Computed values

Calculations on the (11-20) surface of TiAuAl [P-6m2] (6.5 Å film) with r2SCAN+SOC (remark: doubtful: it includes the strain energy of another functional's geometry) yield a surface energy σ of 1.81 J/m^2.